Computed values

At the rev-vdW-DF2 level, the elementary step HCOOH(ad) → CHOH(ad) + O(ad) on acac-modified Rh(211) (ligand density 1.7 nm⁻²) (1.78 nm² cell, acac: acetylacetonate) (remark: this method missed its lab check on clean surfaces' barriers) shows a reaction barrier measured from the adsorbed reactant of 0.94 eV and an E<sub>a</sub> of the reverse step, with the products adsorbed apart as the reference of 1.18 eV.
At the r2SCAN+rVV10//rev-vdW-DF2 level, the reaction Ru(EtCp)2* → Ru(EtCp)* + (EtCp)* on Ru(0001) precovered with 7.5 CO per nm² (lateral cell area: 1.59 nm²) (remark: the same calculation in rev-vdW-DF2 missed its lab check on clean surfaces' barriers; DFT didn't follow the whole path) shows a reaction barrier measured from the adsorbed reactant of 1.26 eV.
According to RPBE//rev-vdW-DF2, CH<sub>3</sub>CH<sub>2</sub>I(ads) → C<sub>2</sub>H<sub>5</sub>(ads) + I(ads) on Ir(111) at a Cl precoverage of 7.8 nm⁻² (lateral cell area: 1.03 nm²) (remark: the barrier may be too high, as the path starts above the reactants' lowest state; the layer rearranges into a higher form than its reference, and a lower one may exist; the search may have missed a lower arrangement of the layer; a lower path, on which other bonds change too, may exist; the reactant is unbound in this method, so this means little) has a reaction barrier measured from the adsorbed reactant of 2.06 eV.